Calculated properties

- Mg2Cd4S3Se3 (P3m1), (0001) in-plane biaxial strain of +1%: DFT (r2SCAN) static dielectric constant 8
- Na3In3Se4S2 (C2/m): DFT (r2SCAN) static dielectric constant 15
- half-Heusler HfRhSb (F-43m): DFT (r2SCAN) static dielectric constant 21
- sphalerite (ZnS), -1% [001] uniaxial strain: DFT-PBEsol static dielectric constant 9 [expt.: unstrained ZnS (sphalerite, F-43m): static permittivity 8]
- B3 MgSe, (111) in-plane biaxial strain of +2.4%: DFT (LDA) static dielectric constant 7
- BaYCuS3 (Cmcm), sheared by +1.12% between the [001] and [010] axes: DFT-PBEsol (remark: doubtful) static dielectric constant 15
- CdGeO3 ilmenite (R-3): DFT-PBEsol static dielectric constant 14
- CaIn2O4 (Cmcm): DFT-PBEsol static dielectric constant 22